Simulation summary

[AM05] C1 Ge2 Si3 in P3m1, neutral vacant C site (4-fold site), 36-atom cell, from the pure elements (remark: doubtful: it includes the strain energy of another functional's geometry): ΔE_f = -2.09 eV
[PBEsol] Co1 Rh1 in R-3m, (11-20) slab, 5.2 Å film: magnetic moment = 1.38 Bohr magnetons per atom